Calculated properties

Q: What does HSE06 hybrid DFT give for K2PdI3Cl in Amm2, orthorhombic?
A: The calculated least direct gap is 1.73 eV.